Simulation summary

| Compound | Symmetry | System | Functional | Remark | Volumetric strain based on volume per atom [%] |
|---|---|---|---|---|---|
| anticotunnite dilithium oxide | - | Si_Li defect (4-fold site), 1 of 32 replaced | HSE06 | - | 14.09 |
| triclinic selenium disulphide | P1 | I_S defect (site 1 of 4), 12.5% I doping | r²SCAN+D3(BJ) | - | 3.377 |
| pyrite-type palladium dinitride | - | Na_Pd defect, 1 of 8 replaced | r2SCAN | doubtful | 4.245 |
| Ba4Ir2O9 | P-3m1 | As substituting for O (6-fold site), 1 in 18 | r2SCAN | - | 0.915 |
| rhombohedral CaSc₂MoO₆ | R3 | Cl_O defect (4-fold site), 1 of 24 replaced | r2SCAN | doubtful: the cells may differ in a second way, such as a distortion that only some of them made, so their differences needn't come from the stated change | 3.006 |